Computed values

SiO2 on Si(001) (model 2), Si dangling bond (backed by three Si, a model of the Pb1 centre) near the interface, 1.1 Å into the Si from interface 2, total charge +1, reaction: Si-H + H in a bond of the channel → bare Si + H2; DFT (r2SCAN) (remark: one path at one site in one model; the same calculation in HSE06 missed its lab check); EIS − [E(DB⁰) + E(H2, gas) + E(h⁺ at Si VBM)] -0.06 eV; energy of the activated complex (ref. neutral DB alone, H2(g) and one hole at the Si VB edge) 0.81 eV; E_final − [E(isolated DB⁰) + E(H2, gas) + E(h⁺ at Si VBM)] 0.30 eV